Computed values

Calculations on LiNbO3-type ZnSnO3 [R3c] with SevenNet-l3i5 (machine-learned potential) yield a volume per atom of 11.7 Å³/atom.